DFT results

HSE06@PBE predicts that orthorhombic Ge2ZrHfO6 in Pmm2, no. 25 has a theoretical energy band gap of 2.39 eV.